First-principles data

HSE06+D3 run on LaSeBr (space group P4/nmm) finished: atomic volume = 27.0 Å3/atom